Cu₈Ge₃ in No. 167 by r²SCAN+rVV10 => volume 13 Å³/atom
Cu₂ZnSiTeSe₃ in No. 8 by r²SCAN+rVV10 => shear modulus 30 GPa, Young's modulus 79 GPa